1. Ir2Zn3Sn5 (P2_1): r2SCAN E_form -0.1 eV per atom
2. CuCoIn2Se5 (P1): r2SCAN+rVV10 E_form -0.5 eV per atom
3. InNbTe3 (P-1): r2SCAN+rVV10 E_form -0.5 eV per atom
4. ZnSc2S4 (Imma): r2SCAN E_form -1.7 eV per atom
5. TcAu2Tl5 (P321): r2SCAN E_form 0.0 eV per atom
6. Ti4O3N2 (Immm): r2SCAN E_form -2.4 eV per atom
7. Zr5P10O28F14 (C2/m): r2SCAN+rVV10 E_form -3.0 eV per atom
8. CdNi3XeO8 (R-3m): r2SCAN+U E_form -0.4 eV per atom